Hg9O8F2 [P-1, triclinic], without spin polarization; r2SCAN+D4; crystallographic density D_x: 10.33 g/cm3
Sr2MgIrO6 [I4/m]; r2SCAN; crystallographic density D_x: 6.62 g/cm3; energy relative to the most stable decomposition products: -74 meV atom⁻¹; energy of cohesion: 5.27 eV atom⁻¹
matlockite-type EuIF; r2SCAN; crystallographic density D_x: 6.06 g/cm3; energy relative to the most stable decomposition products: -60 meV atom⁻¹; energy of cohesion: 4.48 eV atom⁻¹
sodium calcium iron oxide (NaCa2Fe2O5) [P-1, triclinic]; r2SCAN+U; crystallographic density D_x: 4.16 g/cm3
Zr4C3S [P63/mmc]; PBE; crystallographic density D_x: 6.28 g/cm3; energy relative to the most stable decomposition products: 8 meV atom⁻¹; energy of cohesion: 7.54 eV atom⁻¹; D(E_F): 0.24 per eV per atom
yttrium hydride (Y2H3) [F-43m, cubic]; r2SCAN; crystallographic density D_x: 4.27 g/cm3; energy of cohesion: 3.72 eV atom⁻¹; D(E_F): 0.306 per eV per atom
NiAuO2 [P63/mmc]; r2SCAN; crystallographic density D_x: 10.48 g/cm3; energy relative to the most stable decomposition products: -82 meV atom⁻¹; energy of cohesion: 4.22 eV atom⁻¹; D(E_F): 0.39 per eV per atom
Nb7B4C4 [Immm, orthorhombic]; r2SCAN; crystallographic density D_x: 7.51 g/cm3; energy relative to the most stable decomposition products: -21 meV atom⁻¹; energy of cohesion: 7.44 eV atom⁻¹; D(E_F): 0.19 per eV per atom
BaLu3O4N [Cmc21]; PBE; crystallographic density D_x: 9.09 g/cm3; energy relative to the most stable decomposition products: 43 meV atom⁻¹; energy of cohesion: 6.45 eV atom⁻¹
Na-Hg-In compound Na2HgIn3 [P3m1, trigonal]; r2SCAN; crystallographic density D_x: 6.37 g/cm3; energy relative to the most stable decomposition products: 7 meV atom⁻¹; energy of cohesion: 1.87 eV atom⁻¹; D(E_F): 0.37 per eV per atom
La2MnSiO6 [R-3]; r2SCAN+U; crystallographic density D_x: 6.51 g/cm3; energy relative to the most stable decomposition products: 78 meV atom⁻¹
FeRe3O12 [Fd-3]; r2SCAN+U; crystallographic density D_x: 3.57 g/cm3; energy relative to the most stable decomposition products: 23 meV atom⁻¹